SnPb5Te6 (C2/m), +1.5% (100) biaxial strain | HSE | volume 34.7 Å³/atom